Q: What does r2SCAN give for Al(OH)F2 (No. 35)?
A: The heat of formation is -2.91 eV per atom.

Task: estimate the r2SCAN linear response result for MnFeO3 (manganese iron oxide) (No. 33).
Answer: Curie-Weiss temperature from linear response -858 K